First-principles data

wurtzite gallium nitride, defect pair of P at the N position and interstitial H, charge 0, spin 1/2, about Cs symmetry, nucleus: Ga with 3 N at 1.92 to 1.94 Å, 1 H at 2.09 Å and 1 P at 2.24 Å, 2.09 Å from the atom with the most spin by DD-PBE0 on HSE06 geometries (remark: this charge is never the stable one) → ⁶⁹Ga quadrupolar coupling constant C_Q 17.8 MHz, N↑ − N↓ in the atom's Voronoi cell 0.038 electrons